1. PH$_{3}$ on a (2×2)-O overlayer at hcp hollows on Ru(0001), θ_O = 1/4 ML, coverage 0.99 per nm², intact: rev-vdW-DF2 (remark: at best metastable, as a reacted form is lower in r2SCAN+rVV10) shortest bond from adsorbate P to surface Ru 2.32 Å